formula	space group	system	method	result
PtSSe	-	sheet, +1.5% biaxial strain in its plane	GFN1-xTB (tight binding)	energy difference ΔE with respect to the unstrained lattice 3.955 meV atom⁻¹; average in-plane stress σ2D (+ tensile, − compressive) 1.063 N/m
Sr2TiRuO6	P4/mmm	-3% uniaxial strain along [100]	SevenNet-l3i5 (machine-learned potential)	energy difference ΔE with respect to the unstrained lattice 7.223 meV atom⁻¹; tension-positive uniaxial stress -6.283 GPa
LuSi2NbO8	I-4m2	+3% biaxial strain in the (001) plane	GGA-PBE	energy difference ΔE with respect to the unstrained lattice 19.23 meV atom⁻¹; avg. in-plane stress (+ = tension) 8.521 GPa
GaIn3N4	P3m1	+1.8% shear strain between [11-20] and [0001]	PBE+SOC	energy difference ΔE with respect to the unstrained lattice 0.706 meV atom⁻¹; shear stress 0.829 GPa